When Cu3MnSe2S2 (space group Cmm2) is calculated with PET-OMat-S (machine-learned potential), the bulk elastic modulus is 31 GPa.